Simulation summary

- Ru$_{2}$TaV [P4/mmm]: DFT-r2SCAN V quadrupolar coupling magnitude 1.34 MHz, highest-frequency V NQR line 0.288 MHz, EFG tensor eigenvalue V$_{zz}$ for Ru -1.68 ×10²¹ V/m², (V$_{xx}$ − V$_{yy}$)/V$_{zz}$ at the Ru site 0.00, Ru quadrupolar coupling magnitude 18.7 MHz, highest-frequency Ru NQR line 5.61 MHz
- Ag$_{3}$Pd$_{6}$Ta [P2$_{1}$/m]: DFT-r2SCAN computed E$_{g}$^SOC 0.00 eV
- Fe$_{5}$W [P4/mmm]: DFT-r2SCAN reflectance dip wavelength 460 nm, reflectance R(λ$_{dip}$) 52 %
- K$_{2}$NpPd$_{2}$S$_{4}$ [C2/m]: DFT-r2SCAN shortest Pd–S bond length 2.35 Å, shortest Np–S bond length 2.73 Å, shortest K–S bond length 3.31 Å